formula & space group & case & functional & remark & result \\
\hline
3C-gallium phosphide & - & As substituting for Ga, zero net charge & r2SCAN + T-matrix & not checked against measurements & frequency of the lowest phonon-scattering resonance, sharp or broad, determined from scattering phase shifts 2.0 THz \\
Al(CH$_3$CH(CH$_2$)CH$_3$)3Br on an Al-terminated D0₂₃-ZrAl$_3$(110) slab & - & - & rev-vdW-DF2 & this method missed its lab check & formation energy (reference phases: Al(s), HBr(g), CH$_4$(g), H$_2$(g)) 4.89 eV \\
diamond (carbon) & - & Sn-vacancy complex, μ$_{tot}$(q = 0) = 2 μB, μ$_{tot}$(q = -1) = 1 μB & HSE & - & charge-state transition level (0/1-) referenced to the VBM 2.28 eV; charge-state transition level (0/1-) under the CBM 3.01 eV \\
tantalum disilicide (TaSi$_2$) & No. 180 & C bound to the Ta vacancy, nearest neighbors of C: 4 Si & r²SCAN & not checked against measurements & binding energy of interstitial carbon to the vacancy excluding ZPE (positive for attraction) 1.03 eV; E$_{bind}$(C_i–vacancy) incl. ZPE (attraction positive) 1.05 eV \\
the reaction SiH2Cl2* → SiH2Cl* + Cl* on Si-terminated IrSi(011) (axes b < a < c) precovered with 2.5 CH2CHCH2 per nm² & - & 1.57 nm² cell & RPBE//rev-vdW-DF2 & DFT didn't follow the whole path; the clean surface's value is doubtful & E$_{TS}$(covered) − E$_{TS}$(clean), both relative to the gas phase 1.16 eV \\
amorphous In-Ga-Zn oxide (In:Ga:Zn = 1:2:1) & - & Zn atom (bonded to 5 O; 2.81 Å from the defect) at interstitial H (charge -1; as a hydroxyl; nearest metals Ga at 2.3 Å, Ga at 2.3 Å, Zn at 2.8 Å, Zn at 3.0 Å and In at 3.0 Å) & HSE06 on r2SCAN geometries & such values missed their lab check; a learned potential made the glass; metals trap two of the electrons, and in HSE06 such forms are almost never as stable as charge +1; includes a lasting rearrangement of the glass & QCC C_Q for Zn-67 23.5 MHz \\
wurtzite aluminum nitride & - & Sn substituting for Al, charge 0, spin 1/2, about Cs symmetry, nucleus: Sn with 4 N at 2.10 to 2.16 Å, part of the defect and with the most spin & HSE & this charge is never the stable one & atomic spin population (Voronoi partitioning) 0.263 electrons; integrated s spin density inside the atomic PAW sphere 0.216 electrons; p-projected spin magnetization within the atom's PAW sphere 0.017 electrons; d contribution to the site's PAW-sphere spin magnetisation 0.014 electrons; f-orbital spin population in the atom's PAW sphere 0.024 electrons \\
zinc blende gallium arsenide & No. 216 & defect pair of Li in an interstitial position and antisite Ga on the As sublattice, charge -1, C3v symmetry, local vibrational mode: the 2nd highest of 3, 2-fold degenerate & PBEsol at r2SCAN's lattice & - & vibrational wavenumber in the harmonic approximation using a cell with 64 sites and a single k point 345 1/cm \\
hydroxylated wurtzite ZnO(0001) (5.6 bridging OH/nm²) & - & F atom (in ClF2; bonded to Cl, and to Zn of the surface) of reacted ClF3 (split into ClF2 (on O and Zn) and F (on Zn)), 0.92 nm⁻² coverage & HSE06 ΔSCF on r2SCAN+rVV10 geometries & not checked against measurements; the slab has an unscreened polarization field; other products may be lower; less sure, as electrons probably drifted into a level that the hole pulls down & F 1s CLS relative to gas-phase ClF$_3$ (F bonded to Cl, averaged over 3 atoms) -5.72 eV \\
the reaction SiH3CH3* → CH3* + SiH3* on Si-terminated tetragonal WSi2(112) precovered with 18.5 W per nm² & - & 1.24 nm² cell & harmonic transition-state theory on optB88-vdW//rev-vdW-DF2 & the same calculation in rev-vdW-DF2 missed its lab check on clean surfaces' barriers; an adsorbed state may be short-lived; it may split as it lands; the layer is metastable; only an estimate, as no saddle converged; further bonds break past the saddle & log10 k$_{fwd}$ (s⁻¹) at 200 °C 11.4; log10 k$_{fwd}$ (s⁻¹) at 300 °C 11.5; log10 k$_{fwd}$ (s⁻¹) at 400 °C 11.6 \\
the reaction H2* → 2 H* on Ru/Si-terminated CsCl-type RuSi(110) precovered with 14.4 Si per nm² & - & 0.97 nm² cell & rev-vdW-DF2 & this method missed its lab check on clean surfaces' barriers & E$_{TS}$ − E$_{IS}$, with the adsorbed reactant as initial state 0.89 eV; transition-state energy referenced to the vapour-phase reactant 0.83 eV \\
amorphous GaZnO_x (Ga/Zn = 1/2) & - & O atom (bonded to 1 Ga and 3 Zn; 3.56 Å from the defect) at interstitial H (charge -1; as a hydroxyl; nearest metals Ga at 2.4 Å, Zn at 2.5 Å, Zn at 2.5 Å, Zn at 2.7 Å and Zn at 2.7 Å) & r²SCAN & not checked against measurements; a learned potential made the glass; metals trap two of the electrons, and in HSE06 such forms are almost never as stable as charge +1; includes a lasting rearrangement of the glass; without the cell's charged background, about 0.2 eV higher per unit of positive charge; with the core hole its sign may differ & O 1s BE shift (initial state only) vs. mean O BE of the defect-free film 0.71 eV; O 1s binding energy shift without final-state effects, relative to the same atom in the absence of the defect 0.41 eV \\